Simulation summary

Q: What does DFT-r2SCAN give for GdBCO (Ba₂GdCu₃O₇)?
A: The nearest neighbours (Cu–O) is 1.85 Å, the nearest neighbours (Gd–O) is 2.41 Å and the nearest neighbours (Ba–O) is 2.74 Å.

Q: What does r²SCAN+rVV10 give for monoclinic P4 S6 (space group P2₁/c)?
A: The nearest neighbours (P–S) is 1.93 Å.

Task: estimate the r²SCAN+rVV10 result for monoclinic Cl6 Na1 Re1 (space group C2/m).
Answer: nearest neighbours (Re–Cl) 2.29 Å and nearest neighbours (Na–Cl) 2.73 Å

Q: What does r²SCAN+rVV10 give for monoclinic As1 Cs1 Se4 Sr1 (space group P2₁/m)?
A: The nearest neighbours (As–Se) is 2.31 Å, the nearest neighbours (Sr–Se) is 3.13 Å and the nearest neighbours (Cs–Se) is 3.60 Å.

Task: estimate the r²SCAN+rVV10 result for tetragonal Bi1 La4 Se3 (space group I4/mmm).
Answer: nearest neighbours (La–Se) 3.01 Å and nearest neighbours (La–Bi) 3.12 Å

Task: estimate the r²SCAN+rVV10 result for triclinic C₁₅H₁₃ClN₄O₂ (space group P-1).
Answer: nearest neighbours (C–Cl) 1.73 Å

Q: What does DFT-r2SCAN give for trigonal Al1 Ir1 O6 Pb1 (space group P-31c)?
A: The nearest neighbours (Al–O) is 1.89 Å, the nearest neighbours (Ir–O) is 1.94 Å and the nearest neighbours (Pb–O) is 2.24 Å.

Task: estimate the DFT-r2SCAN result for monoclinic Ag2 In4 Sr3 (space group C2/m).
Answer: nearest neighbours (Ag–In) 2.87 Å, nearest neighbours (Sr–In) 3.34 Å and nearest neighbours (Sr–Ag) 3.37 Å

Task: estimate the DFT-r2SCAN result for orthorhombic Ge2 Hf3 Pd4 Si2 (space group Immm).
Answer: nearest neighbours (Pd–Ge) 2.46 Å, nearest neighbours (Pd–Si) 2.47 Å, nearest neighbours (Hf–Si) 2.82 Å and nearest neighbours (Hf–Ge) 2.88 Å

Task: estimate the DFT-r2SCAN result for rhombohedral Al8 Ca1 Sr3 (space group R3m).
Answer: nearest neighbours (Al–Al) 2.87 Å, nearest neighbours (Sr–Al) 3.36 Å and nearest neighbours (Ca–Al) 3.37 Å

Q: What does DFT-r2SCAN give for tetragonal Al3 Ba2 In5 (space group P-4m2)?
A: The nearest neighbours (In–Al) is 2.74 Å, the nearest neighbours (Al–Al) is 2.81 Å, the nearest neighbours (In–In) is 2.97 Å and the nearest neighbours (Ba–In) is 3.68 Å.

Q: What does DFT-r2SCAN give for rhombohedral Pd3 Rh2 (space group R-3m)?
A: The nearest neighbours (Rh–Rh) is 2.62 Å, the nearest neighbours (Rh–Pd) is 2.73 Å and the nearest neighbours (Pd–Pd) is 2.74 Å.

Q: What does DFT-r2SCAN give for tetragonal Ga1 Mg4 Sn4 (space group I4/mmm)?
A: The nearest neighbours (Ga–Sn) is 3.05 Å and the nearest neighbours (Mg–Sn) is 3.08 Å.

Q: What does r²SCAN+U give for triclinic Co6 F7 O5 (space group P1)?
A: The nearest neighbours (Co–O) is 1.75 Å and the nearest neighbours (Co–F) is 1.88 Å.

Task: estimate the DFT-r2SCAN result for orthorhombic Al1 Cu9 Sr2 (space group Cmmm).
Answer: nearest neighbours (Cu–Cu) 2.48 Å, nearest neighbours (Cu–Al) 2.51 Å and nearest neighbours (Sr–Cu) 3.03 Å

Q: What does r²SCAN+U give for monoclinic Cr1 F6 Fe1 K1 (space group C2/c)?
A: The nearest neighbours (Cr–F) is 1.91 Å, the nearest neighbours (Fe–F) is 2.07 Å and the nearest neighbours (K–F) is 2.65 Å.

Task: estimate the DFT-r2SCAN result for rhombohedral F6 Mg1 Rh1 (space group R-3).
Answer: nearest neighbours (Rh–F) 1.91 Å and nearest neighbours (Mg–F) 1.99 Å

Task: estimate the DFT-r2SCAN result for cubic Ba4 Bi3 O12 Zn1 (space group Im-3m).
Answer: nearest neighbours (Bi–O) 2.10 Å, nearest neighbours (Zn–O) 2.14 Å and nearest neighbours (Ba–O) 3.00 Å

Q: What does r²SCAN+rVV10 give for BaCa2PbCl8 (space group P2/m)?
A: The nearest neighbours (Ca–Cl) is 2.71 Å, the nearest neighbours (Pb–Cl) is 2.86 Å and the nearest neighbours (Ba–Cl) is 3.02 Å.

Task: estimate the r²SCAN+rVV10 result for monoclinic Cl4 F6 Rh1 (space group P2₁/c).
Answer: nearest neighbours (Rh–F) 1.83 Å and nearest neighbours (Cl–Cl) 1.96 Å

Q: What does r²SCAN+rVV10 give for triclinic C₇H₆Cl₂O₃S (space group P-1)?
A: The nearest neighbours (H–O) is 1.02 Å, the nearest neighbours (C–H) is 1.09 Å, the nearest neighbours (C–O) is 1.19 Å, the nearest neighbours (C–C) is 1.51 Å, the nearest neighbours (C–Cl) is 1.76 Å and the nearest neighbours (C–S) is 1.79 Å.

Task: estimate the r²SCAN+U result for monoclinic Hf1 Np1 O6 Sr2 (space group C2/m).
Answer: nearest neighbours (Hf–O) 2.09 Å, nearest neighbours (Np–O) 2.23 Å and nearest neighbours (Sr–O) 2.50 Å

Q: What does DFT-r2SCAN give for rhombohedral Ge1 La2 Ru3 (space group R-3m)?
A: The nearest neighbours (Ru–Ge) is 2.60 Å and the nearest neighbours (La–Ru) is 2.93 Å.

Task: estimate the DFT-r2SCAN result for Co6Al5Ge (space group Cmmm).
Answer: nearest neighbours (Co–Ge) 2.43 Å and nearest neighbours (Co–Al) 2.44 Å

Q: What does DFT-r2SCAN give for orthorhombic Cu1 Er2 K1 Se4 (space group Cmcm)?
A: The nearest neighbours (Cu–Se) is 2.43 Å, the nearest neighbours (Er–Se) is 2.80 Å and the nearest neighbours (K–Se) is 3.19 Å.

Q: What does DFT-r2SCAN give for cubic Ni1 Ru1 Ta1 Zn1 (space group F-43m)?
A: The nearest neighbours (Ni–Zn) is 2.62 Å, the nearest neighbours (Ta–Ni) is 2.62 Å and the nearest neighbours (Ta–Ru) is 2.62 Å.

Task: estimate the r²SCAN+rVV10 result for orthorhombic C₅H₆O₂ (space group P2₁2₁2₁).
Answer: nearest neighbours (H–O) 0.99 Å, nearest neighbours (C–H) 1.08 Å and nearest neighbours (C–O) 1.23 Å

Q: What does DFT-r2SCAN give for B2 ScAg (space group Pm-3m)?
A: The nearest neighbours (Sc–Ag) is 2.96 Å.

Task: estimate the DFT-r2SCAN result for Mg2InVN4 (space group Pmn21).
Answer: nearest neighbours (V–N) 1.79 Å, nearest neighbours (Mg–N) 2.06 Å and nearest neighbours (In–N) 2.14 Å

Q: What does DFT-r2SCAN give for orthorhombic Nb6 Ta5 Zr1 (space group Immm)?
A: The nearest neighbours (Ta–Nb) is 2.81 Å and the nearest neighbours (Zr–Nb) is 2.93 Å.

Task: estimate the DFT-r2SCAN result for Ca5Mg (space group C2/m).
Answer: nearest neighbours (Ca–Mg) 3.40 Å and nearest neighbours (Ca–Ca) 3.74 Å

Q: What does DFT-r2SCAN give for rhombohedral Cm₄Zr₃TiO₁₄ (space group R-3m)?
A: The nearest neighbours (Ti–O) is 1.98 Å, the nearest neighbours (Zr–O) is 2.09 Å and the nearest neighbours (Cm–O) is 2.29 Å.